| Compound | System | Method | Remark | Result |
|---|---|---|---|---|
| an extra S atom in amorphous WSi2 | in one cell, at the most stable site, with nearby atoms Si 2.32, W 2.37, W 2.43, W 2.56, Si 2.58 Å away, without zero-point energy | RPBE on rescaled r²SCAN geometries | not checked against measurements; a most stable site has a host atom moved to another place, and a lower one may have been missed; a learned potential made the glass | solution energy E_s per dissolved atom at the energetically preferred site, from S2 gas (spin S = 1) -0.02 eV |
| reaction SiH4* + Cl* → SiH3* + HCl* on Si-terminated PtSi(011) (axes b < a < c) precovered with 6.3 Cl per nm² | 1.58 nm² cell | harmonic transition-state theory on RPBE//rev-vdW-DF2 | the layer rearranges into a higher form than its reference, and a lower one may exist; only an estimate, as no saddle converged | lg(k_f/s⁻¹) at 200 °C, site-normalised, unit coverages -2.8; lg(k_f/s⁻¹) at 300 °C, site-normalised, unit coverages -0.5; lg(k_f/s⁻¹) at 400 °C, site-normalised, unit coverages 1.1 |